DFT results

* Sn_4 cluster on Ru(0001) fully covered with H occupying the fcc hollow sites, most favorable lying-down configuration: r2SCAN+rVV10 minimum Sn–Sn distance within the cluster 3.08 Å, min. distance to a surface ruthenium atom 2.67 Å, net Bader charge of the cluster 1.44 e, Hirshfeld-partitioned net spin moment on the supported cluster 0.0 Bohr magnetons, energy to detach the cluster from the support with its shape held frozen (positive if bound) 6.28 eV